Calculated properties

BeP2Si [I-42d] | AFQMC | cohesive energy: 4.290 eV per atom
Be4OS3 [P-43m] | AFQMC | cohesive energy: 4.775 eV per atom
ClI [Cm] | AFQMC | cohesive energy: 1.503 eV per atom
BBrMg2N2 [C2/c] | AFQMC | cohesive energy: 4.668 eV per atom
strontium lead telluride SrPbTe2 [R-3m] | AFQMC | cohesive energy: 3.643 eV per atom
AlPSe3Te [P1] | AFQMC | cohesive energy: 3.257 eV per atom
magnesium carbide MgC2 [C2/m] | AFQMC | cohesive energy: 5.258 eV per atom
AsGaO4 [Cmmm] | AFQMC | cohesive energy: 4.502 eV per atom
NaClF2 [C2/m] | AFQMC | cohesive energy: 2.750 eV per atom
wurtzite BeO | AFQMC | cohesive energy: 6.193 eV per atom; vs experiment: cohesive energy = 283 kcal/mol (four-coordinate structure)
calcium silver selenide CaAg2Se2 [P-3m1] | AFQMC | cohesive energy: 3.487 eV per atom
Al2CO [I-42d] | AFQMC | cohesive energy: 5.792 eV per atom